Simulation summary

crystal & space group & functional & ΔH$_{f}$ [eV per atom] \\
\hline
NbNi$_{6}$Te$_{2}$ (niobium nickel telluride) & I4mm & DFT (r2SCAN) & -0.18 \\